Relaxed structures from a DFT study of NH3 adsorbed on Rh(111) precovered with 1.9 (MeCp) per nm²

They can include metastable forms and reference structures, such as a clean host or a free molecule. Learned potentials proposed many of the starting structures, and made any amorphous part.

A slab (C18H24NRh100), relaxed in rev-vdW-DF2 with the first 50 atoms held:
143
Lattice="13.4753 0 0 -6.7377 11.67 0 0 0 25" pbc="T T F"
Rh 0 1.556 6
Rh 2.695 1.556 6
Rh 5.39 1.556 6
Rh 8.085 1.556 6
Rh 10.78 1.556 6
Rh -1.347 3.89 6
Rh 1.348 3.89 6
Rh 4.043 3.89 6
Rh 6.738 3.89 6
Rh 9.433 3.89 6
Rh -2.695 6.224 6
Rh 0 6.224 6
Rh 2.695 6.224 6
Rh 5.39 6.224 6
Rh 8.085 6.224 6
Rh -4.043 8.558 6
Rh -1.347 8.558 6
Rh 1.348 8.558 6
Rh 4.043 8.558 6
Rh 6.738 8.558 6
Rh -5.39 10.892 6
Rh -2.695 10.892 6
Rh 0 10.892 6
Rh 2.695 10.892 6
Rh 5.39 10.892 6
Rh 1.348 0.778 8.2
Rh 4.043 0.778 8.2
Rh 6.738 0.778 8.2
Rh 9.433 0.778 8.2
Rh 12.128 0.778 8.2
Rh 0 3.112 8.2
Rh 2.695 3.112 8.2
Rh 5.39 3.112 8.2
Rh 8.085 3.112 8.2
Rh 10.78 3.112 8.2
Rh -1.347 5.446 8.2
Rh 1.348 5.446 8.2
Rh 4.043 5.446 8.2
Rh 6.738 5.446 8.2
Rh 9.433 5.446 8.2
Rh -2.695 7.78 8.2
Rh 0 7.78 8.2
Rh 2.695 7.78 8.2
Rh 5.39 7.78 8.2
Rh 8.085 7.78 8.2
Rh -4.043 10.114 8.2
Rh -1.347 10.114 8.2
Rh 1.348 10.114 8.2
Rh 4.043 10.114 8.2
Rh 6.738 10.114 8.2
Rh -4.04 11.661 10.348
Rh 10.77 0.006 10.383
Rh 13.47 0.005 10.357
Rh 1.338 2.332 10.358
Rh 4.042 2.34 10.37
Rh 6.743 2.341 10.352
Rh 9.451 2.324 10.377
Rh 12.125 2.335 10.372
Rh -2.682 4.663 10.373
Rh -0.014 4.671 10.381
Rh 2.698 4.665 10.369
Rh 5.384 4.675 10.389
Rh 8.092 4.681 10.383
Rh -1.35 7.014 10.373
Rh 1.349 7.017 10.38
Rh 4.052 7.001 10.359
Rh 6.738 7 10.375
Rh 9.423 6.994 10.373
Rh -2.689 9.318 10.381
Rh 0.002 9.332 10.372
Rh 2.692 9.325 10.383
Rh 5.404 9.338 10.378
Rh 8.071 9.326 10.377
Rh -1.339 11.662 10.357
Rh 1.346 11.662 10.358
Rh 2.689 1.536 12.509
Rh 5.395 1.551 12.513
Rh 8.072 1.551 12.513
Rh 1.36 3.906 12.501
Rh 6.746 3.853 12.506
Rh 9.418 3.9 12.505
Rh -2.696 6.225 12.513
Rh -0.007 6.21 12.507
Rh 2.7 6.225 12.507
Rh -4.028 8.566 12.504
Rh 4.03 8.563 12.511
Rh -5.387 10.911 12.509
Rh -2.722 10.91 12.505
Rh 2.703 10.901 12.514
Rh 5.39 10.882 12.511
Rh 0.017 1.556 12.588
Rh 4.033 3.873 12.622
Rh 5.379 6.224 12.602
Rh -0.01 10.912 12.589
Rh 10.764 1.541 12.732
Rh -1.35 3.899 12.719
Rh 8.092 6.222 12.717
Rh -1.356 8.556 12.718
Rh 1.363 8.555 12.731
Rh 6.738 8.587 12.728
C -0.426 1.838 14.629
C 5.862 6.509 14.634
C -0.028 10.393 14.63
C 11.713 1.215 14.703
C -0.661 3.3 14.699
C 11.397 3.542 14.748
C 7.238 5.955 14.703
C 8.176 7.044 14.741
C 6.02 7.976 14.704
C -0.693 8.117 14.749
C -1.182 9.468 14.7
C 1.175 9.541 14.704
C 10.696 2.233 14.789
N 3.968 3.711 14.767
C 0.793 8.154 14.788
C 7.416 8.321 14.78
H 3.53 2.812 14.991
H 11.567 0.196 15.07
H 0.092 3.992 15.081
H 7.448 4.956 15.091
H 5.225 8.626 15.082
H -2.156 9.786 15.077
H 2.133 9.918 15.071
H 0.416 1.392 15.172
H 8.63 2.759 15.185
H 4.917 3.722 15.154
H -2.535 4.442 15.167
H 3.414 4.47 15.175
H 1.331 6.101 15.204
H 5.063 6.052 15.229
H 9.184 6.973 15.156
H -1.249 7.275 15.17
H -4.542 9.826 15.165
H -0.06 11.349 15.165
H 9.013 1.042 15.434
H 2.658 7.273 15.421
H 7.263 10.38 15.414
C 9.406 2.063 15.545
C 7.939 9.519 15.527
C 1.576 7.119 15.55
H 9.573 2.257 16.621
H 1.338 7.185 16.629
H 8.022 9.279 16.604

A slab (C18H24NRh100), relaxed in rev-vdW-DF2 with the first 50 atoms held:
143
Lattice="13.4753 0 0 -6.7377 11.67 0 0 0 25" pbc="T T F"
Rh 0 1.556 6
Rh 2.695 1.556 6
Rh 5.39 1.556 6
Rh 8.085 1.556 6
Rh 10.78 1.556 6
Rh -1.347 3.89 6
Rh 1.348 3.89 6
Rh 4.043 3.89 6
Rh 6.738 3.89 6
Rh 9.433 3.89 6
Rh -2.695 6.224 6
Rh 0 6.224 6
Rh 2.695 6.224 6
Rh 5.39 6.224 6
Rh 8.085 6.224 6
Rh -4.043 8.558 6
Rh -1.347 8.558 6
Rh 1.348 8.558 6
Rh 4.043 8.558 6
Rh 6.738 8.558 6
Rh -5.39 10.892 6
Rh -2.695 10.892 6
Rh 0 10.892 6
Rh 2.695 10.892 6
Rh 5.39 10.892 6
Rh 1.348 0.778 8.2
Rh 4.043 0.778 8.2
Rh 6.738 0.778 8.2
Rh 9.433 0.778 8.2
Rh 12.128 0.778 8.2
Rh 0 3.112 8.2
Rh 2.695 3.112 8.2
Rh 5.39 3.112 8.2
Rh 8.085 3.112 8.2
Rh 10.78 3.112 8.2
Rh -1.347 5.446 8.2
Rh 1.348 5.446 8.2
Rh 4.043 5.446 8.2
Rh 6.738 5.446 8.2
Rh 9.433 5.446 8.2
Rh -2.695 7.78 8.2
Rh 0 7.78 8.2
Rh 2.695 7.78 8.2
Rh 5.39 7.78 8.2
Rh 8.085 7.78 8.2
Rh -4.043 10.114 8.2
Rh -1.347 10.114 8.2
Rh 1.348 10.114 8.2
Rh 4.043 10.114 8.2
Rh 6.738 10.114 8.2
Rh 0 -0.001 10.346
Rh 5.391 0 10.345
Rh 2.695 4.669 10.345
Rh 2.694 0.002 10.373
Rh 8.083 0.016 10.368
Rh 10.781 0.02 10.373
Rh 1.352 2.331 10.371
Rh 4.041 2.333 10.374
Rh 6.752 2.338 10.377
Rh 9.435 2.338 10.376
Rh 12.114 2.338 10.381
Rh -0.011 4.676 10.38
Rh 5.398 4.679 10.383
Rh 8.093 4.672 10.38
Rh 10.773 4.673 10.382
Rh -1.35 6.997 10.376
Rh 1.334 6.994 10.369
Rh 4.06 6.989 10.37
Rh 6.741 7.001 10.378
Rh 9.433 6.993 10.381
Rh -2.689 9.321 10.377
Rh -0.019 9.329 10.372
Rh 2.694 9.336 10.361
Rh 5.406 9.329 10.366
Rh 8.082 9.324 10.382
Rh 0.005 1.544 12.517
Rh 5.381 1.544 12.516
Rh -1.32 3.87 12.505
Rh 1.361 3.889 12.516
Rh 4.026 3.892 12.52
Rh 6.703 3.873 12.504
Rh 2.695 6.204 12.508
Rh -4.039 8.596 12.504
Rh 1.375 8.571 12.499
Rh 4.019 8.578 12.497
Rh -5.398 10.907 12.519
Rh -2.687 10.904 12.517
Rh -0.019 10.903 12.514
Rh 2.688 10.861 12.499
Rh 5.407 10.903 12.508
Rh 2.695 1.556 12.636
Rh 9.43 3.888 12.591
Rh -2.694 6.226 12.591
Rh 8.082 6.226 12.586
Rh 8.066 1.54 12.704
Rh 10.794 1.539 12.731
Rh 0.02 6.218 12.701
Rh 5.366 6.218 12.734
Rh -1.34 8.583 12.735
Rh 6.733 8.582 12.705
C 9.411 3.34 14.629
C -2.207 6.479 14.629
C 7.621 6.517 14.625
C 8.693 1.08 14.733
C 8.237 2.442 14.687
C 10.595 2.457 14.709
C -0.841 5.913 14.685
C 6.265 5.931 14.708
C 0.109 6.99 14.731
C -2.037 7.945 14.711
C 7.429 7.984 14.685
C 6.021 8.268 14.734
C 10.177 1.081 14.78
N 2.697 1.555 14.778
C 5.282 6.982 14.782
C -0.636 8.273 14.781
H 8.114 0.254 15.15
H 1.854 1.081 15.116
H 3.53 1.06 15.112
H 2.71 2.522 15.117
H 7.264 2.77 15.059
H 11.555 2.806 15.1
H -0.638 4.907 15.057
H 6.089 4.926 15.099
H 1.114 6.902 15.147
H -2.819 8.6 15.102
H 8.2 8.662 15.057
H 9.399 4.268 15.207
H -3.004 6.002 15.207
H 8.432 6.065 15.205
H 3.282 7.667 15.227
H 5.595 9.181 15.151
H 0.958 9.661 15.228
H 3.842 10.675 15.225
H 12.002 0.075 15.363
H 3.501 5.902 15.368
H -0.679 10.355 15.371
C 10.916 0.009 15.533
C 3.985 6.876 15.536
C -0.078 9.448 15.537
H 10.725 0.116 16.618
H 4.174 6.991 16.621
H -0.073 9.225 16.622

A slab (C18H24NRh100), relaxed in rev-vdW-DF2 with the first 50 atoms held:
143
Lattice="13.4753 0 0 -6.7377 11.67 0 0 0 25" pbc="T T F"
Rh 0 1.556 6
Rh 2.695 1.556 6
Rh 5.39 1.556 6
Rh 8.085 1.556 6
Rh 10.78 1.556 6
Rh -1.347 3.89 6
Rh 1.348 3.89 6
Rh 4.043 3.89 6
Rh 6.738 3.89 6
Rh 9.433 3.89 6
Rh -2.695 6.224 6
Rh 0 6.224 6
Rh 2.695 6.224 6
Rh 5.39 6.224 6
Rh 8.085 6.224 6
Rh -4.043 8.558 6
Rh -1.347 8.558 6
Rh 1.348 8.558 6
Rh 4.043 8.558 6
Rh 6.738 8.558 6
Rh -5.39 10.892 6
Rh -2.695 10.892 6
Rh 0 10.892 6
Rh 2.695 10.892 6
Rh 5.39 10.892 6
Rh 1.348 0.778 8.2
Rh 4.043 0.778 8.2
Rh 6.738 0.778 8.2
Rh 9.433 0.778 8.2
Rh 12.128 0.778 8.2
Rh 0 3.112 8.2
Rh 2.695 3.112 8.2
Rh 5.39 3.112 8.2
Rh 8.085 3.112 8.2
Rh 10.78 3.112 8.2
Rh -1.347 5.446 8.2
Rh 1.348 5.446 8.2
Rh 4.043 5.446 8.2
Rh 6.738 5.446 8.2
Rh 9.433 5.446 8.2
Rh -2.695 7.78 8.2
Rh 0 7.78 8.2
Rh 2.695 7.78 8.2
Rh 5.39 7.78 8.2
Rh 8.085 7.78 8.2
Rh -4.043 10.114 8.2
Rh -1.347 10.114 8.2
Rh 1.348 10.114 8.2
Rh 4.043 10.114 8.2
Rh 6.738 10.114 8.2
Rh -1.348 7.008 10.349
Rh 0.001 0.012 10.373
Rh 5.39 -0.001 10.377
Rh 10.775 0.012 10.38
Rh 1.344 2.319 10.383
Rh 4.055 2.326 10.369
Rh 6.72 2.333 10.386
Rh 9.437 2.322 10.372
Rh 12.128 2.331 10.371
Rh -2.689 4.66 10.358
Rh -0.008 4.66 10.362
Rh 2.692 4.659 10.351
Rh 5.395 4.677 10.362
Rh 8.092 4.674 10.381
Rh 1.35 7.008 10.371
Rh 4.054 7 10.361
Rh 6.741 7.002 10.371
Rh 9.421 6.995 10.372
Rh -2.703 9.345 10.376
Rh 0.007 9.342 10.388
Rh 2.693 9.334 10.378
Rh 5.402 9.34 10.375
Rh 8.073 9.333 10.371
Rh -4.034 11.662 10.368
Rh 1.337 11.667 10.364
Rh 2.688 1.57 12.507
Rh 8.099 1.558 12.507
Rh 1.377 3.91 12.511
Rh 4.045 3.906 12.516
Rh 6.735 3.882 12.51
Rh 9.424 3.899 12.506
Rh -2.679 6.216 12.511
Rh -0.006 6.219 12.515
Rh 2.701 6.205 12.51
Rh -1.361 8.519 12.505
Rh -4.032 8.56 12.504
Rh 4.026 8.57 12.505
Rh -5.395 10.894 12.505
Rh 2.684 10.891 12.521
Rh 5.387 10.879 12.507
Rh -1.339 3.91 12.607
Rh 5.377 6.216 12.621
Rh 1.353 8.544 12.621
Rh 0.008 10.902 12.621
Rh 0.017 1.561 12.699
Rh 5.396 1.576 12.74
Rh 10.768 1.556 12.707
Rh 8.097 6.211 12.698
Rh 6.726 8.574 12.698
Rh -2.71 10.872 12.685
C -0.554 11.207 14.646
C -0.61 1.106 14.728
C 11.387 1.127 14.731
C 4.539 1.247 14.734
C -0.149 2.468 14.684
C 10.969 2.503 14.684
C -1.316 3.391 14.659
C 7.259 5.941 14.689
C 5.872 6.484 14.667
C 8.206 7.022 14.717
C 6.045 7.962 14.685
C 7.446 8.289 14.718
C -1.898 10.581 14.682
C -2.897 11.617 14.708
C 5.96 1.006 14.76
N 1.38 8.417 14.767
H 1.745 7.495 15.026
H -2.067 9.565 15.047
H -0.04 0.271 15.14
H 10.795 0.311 15.149
H 7.966 1.739 15.103
H 4.072 2.148 15.139
H 0.821 2.798 15.065
H 10.011 2.864 15.069
H 7.471 4.947 15.088
H 9.218 6.949 15.118
H 0.433 8.517 15.145
H 5.259 8.617 15.069
H 7.858 9.213 15.128
H -3.91 11.495 15.096
H 1.989 9.145 15.153
H 0.25 10.786 15.264
H 6.678 2.926 15.444
H 4.755 4.779 15.411
H -2.183 5.239 15.389
H -0.405 5.22 15.376
H 3.849 6.3 15.427
C 6.944 1.862 15.504
C -1.299 4.605 15.563
C 4.846 5.861 15.59
H 6.962 1.564 16.571
H -1.295 4.293 16.626
H 5.131 6.019 16.649

A slab (C18H24NRh100), relaxed in rev-vdW-DF2 with the first 50 atoms held:
143
Lattice="13.4753 0 0 -6.7377 11.67 0 0 0 25" pbc="T T F"
Rh 0 1.556 6
Rh 2.695 1.556 6
Rh 5.39 1.556 6
Rh 8.085 1.556 6
Rh 10.78 1.556 6
Rh -1.347 3.89 6
Rh 1.348 3.89 6
Rh 4.043 3.89 6
Rh 6.738 3.89 6
Rh 9.433 3.89 6
Rh -2.695 6.224 6
Rh 0 6.224 6
Rh 2.695 6.224 6
Rh 5.39 6.224 6
Rh 8.085 6.224 6
Rh -4.043 8.558 6
Rh -1.347 8.558 6
Rh 1.348 8.558 6
Rh 4.043 8.558 6
Rh 6.738 8.558 6
Rh -5.39 10.892 6
Rh -2.695 10.892 6
Rh 0 10.892 6
Rh 2.695 10.892 6
Rh 5.39 10.892 6
Rh 1.348 0.778 8.2
Rh 4.043 0.778 8.2
Rh 6.738 0.778 8.2
Rh 9.433 0.778 8.2
Rh 12.128 0.778 8.2
Rh 0 3.112 8.2
Rh 2.695 3.112 8.2
Rh 5.39 3.112 8.2
Rh 8.085 3.112 8.2
Rh 10.78 3.112 8.2
Rh -1.347 5.446 8.2
Rh 1.348 5.446 8.2
Rh 4.043 5.446 8.2
Rh 6.738 5.446 8.2
Rh 9.433 5.446 8.2
Rh -2.695 7.78 8.2
Rh 0 7.78 8.2
Rh 2.695 7.78 8.2
Rh 5.39 7.78 8.2
Rh 8.085 7.78 8.2
Rh -4.043 10.114 8.2
Rh -1.347 10.114 8.2
Rh 1.348 10.114 8.2
Rh 4.043 10.114 8.2
Rh 6.738 10.114 8.2
Rh 5.382 0.001 10.344
Rh 2.672 0.002 10.386
Rh 8.088 0.013 10.366
Rh 10.787 0.006 10.378
Rh 1.344 2.347 10.369
Rh 4.04 2.346 10.373
Rh 6.749 2.33 10.363
Rh 9.436 2.331 10.376
Rh 12.114 2.32 10.38
Rh 0.009 4.657 10.371
Rh 2.697 4.668 10.376
Rh 5.381 4.656 10.38
Rh 8.091 4.67 10.365
Rh 10.774 4.662 10.368
Rh -4.045 7.008 10.36
Rh -1.343 6.995 10.354
Rh 1.355 7.003 10.386
Rh 4.034 6.995 10.361
Rh 6.731 7.008 10.374
Rh -2.706 9.334 10.36
Rh 0.006 9.334 10.368
Rh 2.692 9.337 10.378
Rh 5.4 9.328 10.375
Rh 8.082 9.337 10.375
Rh -6.726 11.667 10.369
Rh 0 1.55 12.511
Rh 2.695 1.547 12.508
Rh 5.392 1.543 12.507
Rh -1.339 3.902 12.504
Rh 6.728 3.891 12.499
Rh -2.697 6.231 12.524
Rh -0.038 6.233 12.505
Rh 5.4 6.234 12.502
Rh 8.091 6.199 12.507
Rh -1.359 8.552 12.513
Rh 4.036 8.556 12.516
Rh -2.67 10.907 12.505
Rh -0.027 10.899 12.507
Rh 2.7 10.873 12.502
Rh 5.383 10.902 12.506
Rh 9.437 3.907 12.627
Rh 2.705 6.233 12.614
Rh -4.023 8.56 12.599
Rh 1.336 8.57 12.617
Rh 8.063 1.545 12.688
Rh 10.794 1.561 12.742
Rh 1.332 3.888 12.7
Rh 4.064 3.894 12.73
Rh 6.728 8.543 12.69
Rh -5.376 10.903 12.749
C 2.712 5.623 14.643
C -4.523 8.84 14.636
C 8.627 1.04 14.714
C 10.103 1.018 14.742
C 8.208 2.416 14.685
C 9.404 3.285 14.65
C 1.939 3.377 14.719
C 3.416 3.36 14.739
C 1.515 4.752 14.69
C 7.618 8.208 14.675
C 6.611 9.234 14.727
C 10.579 2.378 14.762
C 3.89 4.72 14.75
N 1.207 8.661 14.763
C -4.75 10.306 14.762
C 7.303 10.538 14.757
H 7.477 7.184 15.025
H 0.528 9.391 15.004
H 8.019 0.226 15.111
H 3.985 2.521 15.146
H 1.344 2.555 15.119
H 7.24 2.76 15.052
H -1.284 3.78 15.093
H 0.553 5.102 15.07
H 5.454 6.169 15.09
H 0.876 7.769 15.142
H 5.604 9.099 15.127
H -2.745 11.084 15.061
H 10.664 0.177 15.158
H 9.407 4.223 15.221
H 2.74 6.538 15.249
H -3.694 8.382 15.19
H 2.121 8.894 15.164
H 6.838 11.431 15.182
H -0.856 2.077 15.41
H 5.958 4.485 15.371
H 2.687 0.561 15.456
C 11.814 2.821 15.491
C 5.12 5.188 15.474
C -3.761 11.171 15.489
H -3.706 10.856 16.549
H 11.579 2.971 16.563
H 4.891 5.309 16.55
